- B at the (114)[1$\bar{1}$0] Σ9 STGB of fcc Rh, interstitial impurity, 0.82 impurity atoms per nm²: r²SCAN nearest-neighbor B-Rh distance (shortest) 2.03 Å, net atomic charge of the B solute from Bader analysis 0.25 e, Δδ$_n$ (normal expansion, relative to clean GB) 0.05 Å